First-principles data

monoclinic RhF5 (rhodium pentafluoride) (P21/c); RPBE//rev-vdW-DF2 (remark: not checked against measurements; open d shells are described poorly without a U); harmonic free energy of formation at 200 °C (from solid Rh and F2 gas at 1 bar) -0.954 eV/atom; harmonic free energy of formation at 300 °C (from solid Rh and F2 gas at 1 bar) -0.890 eV/atom; harmonic free energy of formation at 400 °C (from solid Rh and F2 gas at 1 bar) -0.827 eV/atom